Calculated properties

CuK3O2 (#72)
functional: HSE06
theoretical smallest direct gap: 2.964 eV

Ag3Pt5 (Amm2)
functional: PET-OMAD-S (machine-learned potential)
heat of formation: 0.07 eV per atom